amorphous HfO2 with 6.7 OH per nm², then modified (OH replaced by F: 3.3 per nm²), recoil ejection of HfF2 from the surface, kick along the outward normal to the group HfF2 as a whole with ligands that it shared with its neighbours, which has 4 Hf-O and 1 F-Hf bonds to the surface and whose Hf lies 1.91 Å below the highest atom, 1.19 nm² cell at 0 K, one trajectory after a recoil of 13.9 eV; r²SCAN molecular dynamics (remark: may be off, as the trajectory didn't conserve energy well; a learned potential made the glass); gain in potential energy (at 14.8 fs): 1.49 eV; gain in potential energy (at 31.3 fs): 3.91 eV; gain in potential energy (at 50.8 fs): 6.07 eV; gain in potential energy (at 74.8 fs): 8.02 eV; gain in potential energy (at 110.8 fs): 9.66 eV; gain in potential energy (at 175.3 fs): 10.18 eV
dangling bond on an N atom bonded to two Si and one Ga, near Si$_{3}$N$_{4}$/polar-Al$_{0.25}$Ga$_{0.75}$N interfaces, 1.5 Å into the amorphous Si3N4 from interface 1, the metal face, (0001), of Al0.25Ga0.75N against Si3N4, total charge 0, reaction: N-H + H′2 → N-H′ + HH′; DFT-r2SCAN (remark: one path at one site in one model; not checked against measurements); forward barrier: 1.48 eV; reverse barrier: 1.48 eV; reaction energy (final less initial state): 0.00 eV
amorphous indium gallium zinc oxide with an atomic ratio of In:Ga:Zn = 2:3:1, O atom (of a hydroxyl; neighbours Ga at 1.86 Å (which has 4 O), In at 2.11 Å (6 O); H at 1.023 Å; 1.02 Å from the defect) at interstitial H (charge +1; as a hydroxyl; nearest metals Ga at 2.3 Å, In at 2.6 Å, In at 2.7 Å, In at 2.9 Å and In at 2.9 Å); r²SCAN ΔSCF (remark: a learned potential made the glass; without the cell's charged background, about 0.2 eV higher per unit of positive charge); core-level O 1s binding-energy shift (relative to its element's mean in the defect-free film): 0.88 eV
monoclinic ZrO$_{2}$, Al-for-Zr substitution complexed with a Sr-for-Zr substitution, charge -3, atom: Sr with 7 O at 2.30 to 2.57 Å, part of the defect; DFT-r2SCAN; Bader charge of Sr (ground state): 1.58 e